Computed values

| Formula | Symmetry | Functional | Result |
|---|---|---|---|
| BaYbAsBr | R3m, rhombohedral | r²SCAN+rVV10 | centroid of the occupied As 4s PDOS (E_F = 0) -10.17 eV; number of 4p electrons per arsenic atom in filled states 4.4; centroid of the occupied As 4p PDOS (E_F = 0) -2.16 eV; number of 4p electrons per bromine atom in filled states 5.5; centroid of the occupied Br 4p PDOS (E_F = 0) -5.90 eV |
| K₂NaCaI₅ | Cmc2₁, orthorhombic | r²SCAN+rVV10 | energy above hull (E_hull) 31 meV atom⁻¹; cohesive energy of the solid 3.06 eV atom⁻¹; crystallographic density D_x 3.56 g/cc; ΔH_f (incl. SOC) -1.655 eV atom⁻¹ |